Mg_In with added H near the a-Al$_2$O$_3$/a-In$_3$GaZn$_2$O$_8$ interface, 2.4 Å into the a-In$_3$GaZn$_2$O$_8$ from interface 1; DFT-r2SCAN (remark: one site in one model; not checked against measurements); binding energy (positive if bound) relative to interstitial H 5.3 Å into the amorphous In3GaZn2O8 (Fermi level at mid-gap of amorphous In3GaZn2O8): 0.37 eV; binding energy (positive if bound) relative to interstitial H 5.3 Å into the amorphous In3GaZn2O8 (Fermi level at the CBM of amorphous In3GaZn2O8): 0.37 eV